First-principles data

reactant complex of the gas-phase abstraction Ir(acac)(cod) + H → Ir(cyclo[CH2CH2CHCHCH2CHCHCH])(acac) + H2, doublet; acac: acetylacetonate, cod: 1,5-cyclooctadiene
functional: r2SCAN-D4//ωB97X-D3(BJ)
remark: not checked against measurements
ΔH(298 K) relative to separated reactants: -137.6 kJ/mol